Calculated properties

r2SCAN run on orthorhombic Mg2AgAl (Amm2) finished: nearest-neighbour Ag–Al distance = 2.67 Å, nearest-neighbour Mg–Ag distance = 2.86 Å, nearest-neighbour Mg–Al distance = 2.88 Å
r2SCAN run on hexagonal Mg3AuGa3Ge2 (P-62m) finished: nearest-neighbour Ga–Ge distance = 2.58 Å, nearest-neighbour Au–Ga distance = 2.68 Å, nearest-neighbour Mg–Au distance = 2.76 Å